{"formula": "rhombohedral BaTiO3", "sg": "R3m", "xc": "GLLB-SC", "computed band gap [eV]": 4.4, "experiment": "BaTiO3 (perovskite, P4mm): band gap = 3.3 eV (approximate)"}
{"formula": "MoWSTe3", "sg": "#156", "case": "+2% strain along [11-20], no Poisson relaxation", "xc": "DFT-LDA", "computed band gap [eV]": 0.3}